First-principles data

CrO6PbSr2 (Fm-3m) by r2SCAN => formation energy per atom -2.21 eV atom⁻¹